AM05 predicts that Ca<sub>3</sub>Ag<sub>3</sub>SbPAs (space group P-6) (remark: doubtful: it includes the strain energy of another functional's geometry) has an alloy formation enthalpy from the P31m parent compounds Ca<sub>3</sub>Ag<sub>3</sub>P<sub>2</sub>As and Ca<sub>3</sub>Ag<sub>3</sub>Sb<sub>2</sub>As of 11.94 meV per atom.